Q: What does HSE06 give for the Ta-Y pair (Ta_Hf–Y_Hf) in orthorhombic HfO2 (hafnium oxide) in Pca21 (charge -1, spin 1/2, about C1 symmetry, nucleus: O with 1 Ta at 2.05 Å and 2 Hf at 2.12 to 2.15 Å, 2.05 Å from the atom with the most spin) (remark: the electron may be partly the host's own)?
A: The isotropic ¹⁷O hyperfine coupling a is 3.70 MHz, the axial ¹⁷O hyperfine coupling b (A∥ = a + 2b) is -4.24 MHz, the quadrupole coupling eQVzz/h of ¹⁷O is 2.70 MHz, the field-gradient asymmetry η is 0.22, the net spin on the atom (in its Voronoi cell) is 0.043 electrons and the net p spin on the atom (in its PAW sphere) is 0.006 electrons.